amorphous InGaZnO4 (cooled at 3 K/ps), O atom (of a hydroxyl; neighbours Ga at 2.03 Å (which has 5 O), In at 2.26 Å (6 O), Zn at 2.38 Å (5 O); H at 0.968 Å; 0.97 Å from the defect) at interstitial H (charge +1; as a hydroxyl; nearest metals Ga at 2.5 Å, Zn at 2.7 Å, Zn at 2.7 Å, In at 2.8 Å and Zn at 2.8 Å) by LAK on r2SCAN geometries (remark: such values missed their lab check; a learned potential made the glass) → C_Q (e²qQ/h) of ¹⁷O -7.45 MHz, EFG asymmetry parameter η 0.16